[rVV10] GeAs (germanium arsenide) (C2/m, #12): electronic density of states near the Fermi level (within about 0.4 eV) = 0.100 states/eV per atom
[DFT-PBEsol] HfNi2Si2 (Fmmm, #69): electronic density of states near the Fermi level (within about 0.4 eV) = 0.557 states/eV per atom
[optB88-vdW] TiW2N3 (R32, #155): electronic density of states near the Fermi level (within about 0.4 eV) = 0.335 states/eV per atom
[DFT-HSE06] Ta4Nb (P-1): electronic density of states near the Fermi level (within about 0.4 eV) = 1.062 states/eV per atom
[WC] LaCo2PtAl2 (Cccm): electronic density of states near the Fermi level (within about 0.4 eV) = 0.831 states/eV per atom
[DFT-HSE06] Sr3Ag2Cu2P4 (P-3m1, #164): electronic density of states near the Fermi level (within about 0.4 eV) = 0.331 states/eV per atom
[WC] β-brass (ZnCu): electronic density of states near the Fermi level (within about 0.4 eV) = 0.233 states/eV per atom
[SOGGA11] MoW2Mn6Pt3 (C2/m, #12): electronic density of states near the Fermi level (within about 0.4 eV) = 0.983 states/eV per atom, spin polarisation near the Fermi level = -15.53 %, maximum local spin moment = 0.924 Bohr magnetons
[vdW-DF] Pt4Zn6LiAu (I4/mmm): electronic density of states near the Fermi level (within about 0.4 eV) = 0.217 states/eV per atom
[DFT-PBEsol] La6AsP3Se2 (C2), +1.6% biaxial strain in the (100) plane: electronic density of states near the Fermi level (within about 0.4 eV) = 0.347 states/eV per atom, strain energy per atom = 4.965 meV/atom, direction-averaged in-plane stress σip (positive for tension) = 1.805 GPa
[LAK] CaLaMg4As4 (C2/m, #12): electronic density of states near the Fermi level (within about 0.4 eV) = 0.251 states/eV per atom
[DFT-HSE06] Al5InAs6 (P-31m, #162), uniaxial strain ε = -1% along [1-100]: electronic density of states near the Fermi level (within about 0.4 eV) = 0.242 states/eV per atom, strain energy per atom = 0.593 meV/atom, uniaxial stress σ (positive in tension) = -1.026 GPa
[SOGGA11] Y3Zn2CdIn6 (C2/m, #12), [010] axis strained by +2%, remaining dimensions unchanged: electronic density of states near the Fermi level (within about 0.4 eV) = 0.411 states/eV per atom, strain energy per atom = 1.518 meV/atom, uniaxial stress σ (positive in tension) = 1.787 GPa
[DFT-HSE06] CoNi3Si8 (Cmmm, #65): electronic density of states near the Fermi level (within about 0.4 eV) = 0.120 states/eV per atom
[DFT-r2SCAN] AgInSeS (Pm): electronic density of states near the Fermi level (within about 0.4 eV) = 0.064 states/eV per atom, Γ-point frequency of the computational cell's topmost phonon branch = 344.8 1/cm, energy relative to the composition-weighted average of AgInS2 and AgInSe2 in their Pmn21 forms = 2.771 meV/atom
[rVV10] SnPb2GeSe8 (P2/m, #10): electronic density of states near the Fermi level (within about 0.4 eV) = 0.439 states/eV per atom, Γ-point frequency of the computational cell's topmost phonon branch = 207.0 1/cm
[HISS] ZrSnSe2Te2 (C2/m, #12): electronic density of states near the Fermi level (within about 0.4 eV) = 0.112 states/eV per atom
[HSE06+D3(BJ)] PtSSe (P2/m) (remark: doubtful: it relaxed to a cell whose proportions differ from the given one's by over 8%): electronic density of states near the Fermi level (within about 0.4 eV) = 0.114 states/eV per atom
[DFT-r2SCAN] Ba2Sb (I4/mmm, #139) (remark: doubtful): electronic density of states near the Fermi level (within about 0.4 eV) = 0.543 states/eV per atom
[DFT-HSE06] Pd6In3Tl2Ga (Cmmm): electronic density of states near the Fermi level (within about 0.4 eV) = 0.278 states/eV per atom
[MS1] Ag8SeF6 (R-3): electronic density of states near the Fermi level (within about 0.4 eV) = 0.220 states/eV per atom
[r2SCAN+rVV10] L12 TiIr3: electronic density of states near the Fermi level (within about 0.4 eV) = 0.696 states/eV per atom
[DFT (LDA)] Sr2Au2ZnSi5 (Amm2, #38): electronic density of states near the Fermi level (within about 0.4 eV) = 0.326 states/eV per atom
[DFT-r2SCAN] Nb5Mo (Cmmm, #65): electronic density of states near the Fermi level (within about 0.4 eV) = 1.169 states/eV per atom, Γ-point frequency of the computational cell's topmost phonon branch = 233.2 1/cm